Computed values

## Y/Nb co-doped tetragonal ZrO$_{2}$ (P42/nmc) with 6.25% Y and 6.25% Nb on the cation sites, film constrained in plane to the (001) net of the polar phase, biaxially strained by -2%, own lowest-energy orientation, alloy modeled by one Zr$_{28}$Y$_{2}$Nb$_{2}$O$_{64}$ SQS
r2SCAN+rVV10 results
mean Bader charge of Y: 2.26 e
mean Bader charge of Zr: 2.70 e
mean Bader charge of Nb: 2.84 e
mean Bader charge of O: -1.34 e